Computed values

At the PBEsol level, the Ca2Ni3CuSi2 (11-20) surface (#156) (9.9 Å film) shows a density of states within about 0.2 eV of the Fermi level of 0.601 states/eV per atom.
At the r²SCAN level, the MgYPt2Si2 (11-20) surface (#164) (8.4 Å film) shows a density of states within about 0.2 eV of the Fermi level of 0.529 states/eV per atom.
According to PBEsol, the Ba2Pt6AlP (11-20) surface (#166) (13.1 Å film) has a density of states within about 0.2 eV of the Fermi level of 0.437 states/eV per atom.
According to r²SCAN, a free-standing 2D crystal of Zr2NbTe6 (#12) (2 layers) has a density of states within about 0.2 eV of the Fermi level of 0.476 states/eV per atom.